Computed values

Within r2SCAN with semicore states, an In atom (bonded to 5 O at 2.10 to 2.20 Å) in amorphous InGaZnO4 (cooled at 3 K/ps) (defect-free, quenched sample 5) (remark: such values missed their lab check, which had only other elements; a learned potential made the glass) is found to have a ¹¹⁵In NMR quadrupolar coupling parameter C_Q of -152 MHz.